Calculated properties

* bixbyite indium(III) oxide in No. 206, carbon atom occupying an oxygen lattice site, charge +3, spin 1/2, about C1 symmetry, nucleus: In with 3 O at 2.01 to 2.32 Å and 1 C at 2.12 Å, with the most spin: DD-PBE0 on HSE06 geometries (remark: this charge is never the stable one; the isotropic part lacks core polarization) ¹¹⁵In isotropic hyperfine constant 1228 MHz, b(¹¹⁵In) (A∥ = a + 2b) 81.8 MHz